- adsorbate-free Rh(111), surface Rh atom (bonded to H and 9 Rh, and to Si of the adsorbate; 0.1 Å above the adsorbate-free surface's top heavy atom) beside intact adsorbed SiH(NMe2)3, areal coverage of 1.01 per square nanometer: r2SCAN+rVV10 (remark: partly dissociated, with a bond stretched by over 18%; at best metastable, as a reacted form is lower) Rh–H bond length 1.69 Å, shortest Rh-Rh bond distance 2.66 Å, max. Rh-Rh bond distance 2.76 Å, d(Rh–Si_ads) 2.58 Å